compound	system	theory	remark	C_Q(⁷¹Ga) [MHz]	η (EFG)
amorphous InGaZnO4 of low density (4.75 g/cm³)	Ga atom (bonded to 4 O; 2.78 Å from the defect) at an O vacancy holding two H (charge +2; as one H on metal and a hydroxyl; the missing O was bonded to 1 Ga and 2 Zn; nearest metals Ga at 1.8 Å, Zn at 2.5 Å, Zn at 2.8 Å, In at 3.1 Å and Ga at 3.7 Å)	DFT (r2SCAN)	such values missed their lab check; a learned potential made the glass; the sign means little, as η is near 1	-14.8	0.94